At the r²SCAN+SOC level, Hf4ZrC5 (I4/m) shows a density of states within about 0.2 eV of the Fermi energy of 0.118 states/eV per atom.

According to GGA-PBEsol, Nb2Mo3Si10(001) surface (Fmmm) (11.4 Å thick layer) has a density of states within about 0.2 eV of the Fermi energy of 0.411 states/eV per atom.

According to GGA-PBEsol, BaZn3Ga(100) surface (I4mm) (4.5 Å thick layer) has a density of states within about 0.2 eV of the Fermi energy of 0.733 states/eV per atom.

According to HLE17, Mg2NiAg(110) surface (Fm-3m) (8.9 Å thick layer) has a density of states within about 0.2 eV of the Fermi energy of 0.404 states/eV per atom.

According to rev-vdW-DF2, As3Se4 (R-3m) has a density of states within about 0.2 eV of the Fermi energy of 0.433 states/eV per atom.

According to r²SCAN, RhAu4(101) surface (I4/m) (10.2 Å thick layer) (remark: doubtful) has a density of states within about 0.2 eV of the Fermi energy of 0.750 states/eV per atom.

At the r²SCAN level, Al2Cu(010) surface (P21/m) (9.7 Å thick layer) (remark: doubtful) shows a density of states within about 0.2 eV of the Fermi energy of 0.278 states/eV per atom.

According to GGA-PBEsol, Sc3Zr(110) surface (P4/mmm) (4.5 Å thick layer) has a density of states within about 0.2 eV of the Fermi energy of 2.073 states/eV per atom.

At the BEEF-vdW level, Ta10W(001) surface (C2/m) (6.2 Å thick layer) shows a density of states within about 0.2 eV of the Fermi energy of 1.166 states/eV per atom.

According to r²SCAN, a (010) slab of NiAgSe3 (ca. 12 Å thick, in the ordered crystal's own setting, outermost Se sites occupied by Te) has a density of states within about 0.2 eV of the Fermi energy of 0.695 states/eV per atom.

At the HSE level, ScPd6Ga2 (C2/m) shows a density of states within about 0.2 eV of the Fermi energy of 0.317 states/eV per atom.

According to r²SCAN, CoPtCu2(110) surface (P4mm) (5.6 Å thick layer) has a density of states within about 0.2 eV of the Fermi energy of 0.697 states/eV per atom, a DOS spin polarization near EF of -48.31 % and a maximum spin magnetic moment on a single atom of 2.128 Bohr magnetons.

According to HISS, MgNi6Ge6(10-11) surface (P6/mmm) (3.8 Å thick layer) has a density of states within about 0.2 eV of the Fermi energy of 0.368 states/eV per atom.

At the MVS level, Ba2PtGa(11-20) surface (R3m) (6.7 Å thick layer) shows a density of states within about 0.2 eV of the Fermi energy of 1.009 states/eV per atom.

According to DFT-LDA, the (110) surface of LaYAgZn (F-43m) (7.7 Å film) has a density of states within about 0.2 eV of the Fermi energy of 1.183 states/eV per atom.

According to HSE, Ba2Pt4InSn(10-10) surface (P-3m1) (12.0 Å thick layer) has a density of states within about 0.2 eV of the Fermi energy of 0.451 states/eV per atom.

At the SOGGA level, Mn2Ga2Sn (P-3m1) shows a density of states within about 0.2 eV of the Fermi energy of 0.738 states/eV per atom, a DOS spin polarization near EF of -57.78 % and a maximum spin magnetic moment on a single atom of 2.580 Bohr magnetons.

According to HSE, a (100) film of YZnGa3 (about 8 Å thick) (remark: doubtful) has a density of states within about 0.2 eV of the Fermi energy of 0.237 states/eV per atom.

According to r²SCAN, the (010) surface of Sr2ScZrO6 (P21/c) (5.8 Å film) has a density of states within about 0.2 eV of the Fermi energy of 0.954 states/eV per atom.

At the HSEsol level, a (010) slab of V3WRu2 (~13 Å thick ({110} of the parent cubic lattice), outermost Ru replaced by Co) shows a density of states within about 0.2 eV of the Fermi energy of 0.374 states/eV per atom.

According to DFT-LDA, IrPdSi2(010) surface (P21/m) (7.0 Å thick layer) has a density of states within about 0.2 eV of the Fermi energy of 0.484 states/eV per atom.

At the HSE level, NbMo8(110) surface (I4/mmm) (20.0 Å thick layer) shows a density of states within about 0.2 eV of the Fermi energy of 0.529 states/eV per atom.

According to MGGAC, a (110) slab of Ba2MgAu (ca. 8 Å thick, in the ordered crystal's own setting, outermost Au sites occupied by Cu) has a density of states within about 0.2 eV of the Fermi energy of 1.041 states/eV per atom.

According to GGA-PBEsol, Ti3VAl2N2 (P3m1) has a density of states within about 0.2 eV of the Fermi energy of 0.538 states/eV per atom, an arithmetic mean of the Voigt and Reuss shear moduli of 128.7 GPa, an isotropic Young's modulus in the Voigt–Reuss–Hill (VRH) scheme of 308.5 GPa, a stiffness matrix element C11 of 333.2 GPa, a stiffness matrix element C12 of 75.74 GPa and a stiffness matrix element C13 of 98.76 GPa.